Within r²SCAN, Hf2MoAl3 [Cmcm] is found to have a calculated E_gap of 0.00 eV.
α-Y2Si2O7 [P-1] was studied in HSE06, where its calculated E_gap equals 6.54 eV.
KNbO2(SeO4)·H2O [P2_1/c, monoclinic] was studied in HSE06, where its calculated E_gap equals 5.09 eV.
Within HSE06, Ba2PbO3 [P-1, triclinic] is found to have a calculated E_gap of 3.63 eV.
Within r²SCAN, MgV4Os5 [P4/mmm, tetragonal] is found to have a calculated E_gap of 0.00 eV.
Li5AsSe4Br2 [Amm2] was studied in HSE06, where its calculated E_gap equals 2.13 eV.
Within G0W0 with spin-orbit coupling, Ca4BiI5 [C2/m, monoclinic] is found to have a calculated E_gap of 2.67 eV.
Within r²SCAN, MgHf3O [Cmcm, orthorhombic] is found to have a calculated E_gap of 0.00 eV.
ordered Cd0.5Zn0.5Te [I-42d, tetragonal] was studied in HSE06 with spin-orbit coupling, where its calculated E_gap equals 1.51 eV.
LiSrAs [Pnma, orthorhombic] was studied in DD-RSH-CAM with spin-orbit coupling, where its calculated E_gap equals 1.81 eV.
Within HSE06, ordered ZnSe0.25S0.75 [P-43m, cubic] is found to have a calculated E_gap of 3.08 eV.
BSe [R-3m, rhombohedral] was studied in HSE06, where its calculated E_gap equals 2.65 eV.
BaYCuS3 [Cmcm] was studied in r2SCANh, where its calculated E_gap equals 2.06 eV.
Y3BiS6 [P21/m] was studied in HSE06, where its calculated E_gap equals 2.04 eV.
Within r²SCAN, YSbO4 [P21/c] is found to have a calculated E_gap of 3.27 eV.
AgCuAl2Te4 [I-4, tetragonal] was studied in HSE06, where its calculated E_gap equals 2.13 eV.